First-principles data

r²SCAN on HSE06 geometries predicts that the (Mg_C + Ge_C) complex in diamond (carbon) (charge +1, spin 1/2, about Cs symmetry, nucleus: C with 3 C at 1.51 to 1.53 Å and 1 Ge at 1.85 Å, 4.26 Å from the atom with the most spin) (remark: in a test radical the isotropic part was over 25% off the all-electron value) has a ¹³C Fermi contact term a of 23.9 MHz and a ¹³C anisotropic hyperfine parameter b (A∥ = a + 2b) of 11.0 MHz.